First-principles data

We ran one-shot HSE06 on r²SCAN+rVV10 orbitals and geometries on an m-ZrO<sub>2</sub> (001) slab in vacuum (P21/c, 6 cation layers) (2×1 cell with bare faces: 1 Mg substituted for Zr, 1 V_O, 54 Å² cell, dopant layer = 2nd cation layer from the surface) (remark: the same calculation in r2SCAN+rVV10 missed its lab check; the doped film is only metastable with the dopants in the middle) and found that its E<sub>seg</sub>, energy with the dopant at the segregated site minus that with it at the film center is -0.633 eV per Mg. When the reaction Ru(EtCp)(dmpd)* → Ru(CH3C(CH2)CHC(CH2)CH2)(EtCp)* + H* on Ru(10-15) precovered with 5.9 NH per nm² (1.69 nm² cell, dmpd: 2,4-dimethylpentadienyl) is calculated with RPBE//rev-vdW-DF2 (remark: the barrier may be far too high, as the path may not begin at the reactant's lowest pose; the layer rearranges into a higher form than its reference, and a lower one may exist; the search may have missed a lower arrangement of the layer), the transition-state energy relative to the gas-phase reactant is 2.66 eV. When polar orthorhombic (Pca21) HfO2 with Mg on 3.12% of the cation sites and compensating vacancies on 1.56% of the O sites (clamped to the polar phase's (001) plane at +2% biaxial strain, in its own lowest orientation, one quasi-random Hf31MgO63 cell) is calculated with r²SCAN+rVV10 (remark: not checked against measurements), the smallest pseudocubic lattice constant is 4.961 angstrom, the intermediate edge length of the pseudocubic cell is 5.116 angstrom and the maximum pseudocubic lattice parameter is 5.327 angstrom. When CH3O adsorbed on Mo(321) precovered with 1.2 PhEt per nm² (1.67 nm² cell, PhEt: ethylbenzene) is calculated with RPBE//rev-vdW-DF2 (remark: the same calculation in rev-vdW-DF2 missed its lab check on clean surfaces), the formation energy taking CH<sub>4</sub>(g), H<sub>2</sub>O(g) and H<sub>2</sub>(g) as reference states is -0.07 eV. We ran r²SCAN ΔSCF on a Ga atom (with a share of the trapped electrons; neighbours O at 1.90, 1.93 and 2.05 Å; nearest metal Ga at 2.49 Å; 1.74 Å from the defect) at an O vacancy (charge 0; the missing O was bonded to 3 Ga; nearest metals Ga at 1.5 Å, Ga at 1.7 Å, Ga at 2.4 Å, Ga at 3.1 Å and Ga at 3.4 Å) in a-GaZnO (Ga:Zn = 5:1) (remark: not checked against measurements; a learned potential made the glass) and found that its Ga 2p core-level shift (CLS) from the mean Ga binding energy in the pristine film is -0.25 eV. When randomly placed Sb atoms on Si sites in TiSi2 (Fddd) (11.9 per 100 lattice sites, or 18% of the Si sites) is calculated with r²SCAN on PBEsol geometries, the estimated relative weight of Ti states in the Fermi-level PDOS is 81 %, the estimated relative weight of Si states in the Fermi-level PDOS is 15 % and the estimated relative weight of Sb states in the Fermi-level PDOS is 5 %. We ran DFT-HSE06 on the F<sub>O</sub>–Ga<sub>Al</sub> center in theta-Al<sub>2</sub>O<sub>3</sub> (charge 0, spin 1/2, on the Al site with 4 O at a mean 1.77 Å and the O site with 3 Al at a mean 1.83 Å, about Cs symmetry, nucleus: F with 2 Al at 1.85 Å, part of the defect, 2.21 Å from the atom with the most spin) (remark: this charge is never the stable one; in a test radical the isotropic part was over 25% off the all-electron value) and found that its Fermi contact hyperfine constant for ¹⁹F is 1483 MHz and its axial component b of the fluorine-19 hyperfine interaction (A∥ = a<sub>iso</sub> + 2b) is 110 MHz. We ran DFT-r2SCAN on a Zn atom (bonded to 4 O; 2.62 Å from the defect) at interstitial H (charge -1; as a hydroxyl; nearest metals Zn at 2.5 Å, Zn at 2.6 Å, Zn at 2.6 Å, In at 2.7 Å and In at 2.7 Å) in a-InZnO (In:Zn = 1:2) (remark: not checked against measurements; a learned potential made the glass; it may ionize in a larger cell; metals trap two of the electrons, and in HSE06 such forms are almost never as stable as charge +1; includes a lasting rearrangement of the glass; without the cell's charged background, about 0.2 eV higher per unit of positive charge; with the core hole its sign may differ) and found that its Zn 1s binding energy shift without final-state effects, relative to the Zn average in the defect-free film is -0.07 eV and its initial-state ΔBE(Zn 1s) vs. the same atom without the defect is 0.21 eV. When an O atom (bonded to 1 In and 2 Zn; 3.75 Å from the defect) at an O vacancy (charge 0; the missing O was bonded to 4 Zn; nearest metals Zn at 1.7 Å, Zn at 1.7 Å, Zn at 1.8 Å, Zn at 2.4 Å and Zn at 3.2 Å) in a-InZnO (In:Zn = 1:5) is calculated with LAK on r²SCAN geometries (remark: such values missed their lab check; a learned potential made the glass), the ¹⁷O quadrupole coupling C_Q (eQV_zz/h) is -3.63 MHz. When a Si dangling bond back-bonded to three Si atoms near the HfO<sub>2</sub>/Si(001) interface (0.7 Å into the Si from interface 2, the lower (001) face of Si against HfO2, total charge 0, reaction: Si• + H2S → Si-SH + H) is calculated with DFT-r2SCAN (remark: one path at one site in one model; a route with other bond changes is lower; the released atom ends up bonded, not free; the reactants have a lower arrangement; not checked against measurements), the forward activation energy is 0.19 eV. We ran rev-vdW-DF2 on an ordered monolayer of the carboxylic acid C12H22O2 (R-COOH → RCOO* + ½ H2, R = undec-10-enyl) on clean Pt(111) (molecular coverage 3.75 nm⁻², 1 per periodic cell) (remark: not checked against measurements) and found that its grafting energy per molecule from the vapour onto the ungrafted surface (favourable when negative) is -1.05 eV, its reaction energy per unit area relative to the uncoated surface and gas-phase molecules (negative = favorable) is -3.9 eV/nm² and its φ (uncoated substrate) is 5.99 eV. We ran DFT-HSE06 on a Pd<sub>Ga</sub> center in ZB GaAs (spin-polarized, total moment 2 μB at charge state +1 and 3 μB at charge state 0) (remark: the spin is unsure; from an extrapolated curve; such barriers missed their lab check, and real ones can be far lower) and found that its E<sub>b</sub>,p (classical, CC diagram, q = 0 before capture) is 0.00 eV. When an ordered monolayer of the amine C8H19N (R-NH2 → RNH2*, R = octyl) on unpassivated (10-10) face of wurtzite ZnO (molecular coverage 2.98 nm⁻², 1 per periodic cell) is calculated with optB88-vdW on rev-vdW-DF2 geometries (remark: this kind of calculation missed its lab check; such changes were mostly too negative), the vacuum level shift ΔE<sub>vac</sub> on coating, excluding band bending is -2.07 eV. When a Ga atom (neighbours O at 1.83, 1.84 and 1.86 Å; H at 1.65 Å; nearest metal Zn at 3.08 Å; 1.65 Å from the defect) at an O vacancy holding one H (charge +1; as H on metal; the missing O was bonded to 1 Ga and 2 Zn; nearest metals Ga at 1.8 Å, Zn at 2.1 Å, Zn at 2.8 Å, Zn at 3.2 Å and Zn at 3.3 Å) in amorphous phase of In-Ga-Zn-O with 1:1:4 cation stoichiometry is calculated with HSE06 on r²SCAN geometries (remark: such values missed their lab check; a learned potential made the glass), the ⁷¹Ga quadrupole coupling C_Q (eQV_zz/h) is -5.9 MHz and the asymmetry η<sub>Q</sub> of the quadrupole coupling tensor is 0.36. We ran LAK on r²SCAN geometries on an O atom (bonded to 3 Ga; 3.45 Å from the defect) at an O vacancy (charge 0; the missing O was bonded to 3 Ga; nearest metals Ga at 1.7 Å, Ga at 1.7 Å, Ga at 2.1 Å, Ga at 3.1 Å and Ga at 3.2 Å) in amorphous Ga<sub>2</sub>O<sub>3</sub> (remark: such values missed their lab check; a learned potential made the glass) and found that its ¹⁷O quadrupole coupling C_Q (eQV_zz/h) is 5.13 MHz. When an In atom (with a share of the trapped electrons; neighbours O at 2.12 and 2.22 Å; nearest metal Ga at 3.09 Å; 2.48 Å from the defect) at an O vacancy holding one H (charge -1; as H on metal; the missing O was bonded to 2 In and 1 Ga; nearest metals Ga at 1.9 Å, In at 2.3 Å, In at 2.5 Å, In at 3.6 Å and Ga at 3.7 Å) in a-InGaO (In:Ga = 1:1) is calculated with DFT-r2SCAN (remark: a learned potential made the glass; it may ionize in a larger cell; metals trap two of the electrons, and in HSE06 such forms are almost never as stable as charge +1), the change in s-orbital occupation in the atomic sphere relative to the same atom in the defect-free structure is 0.35.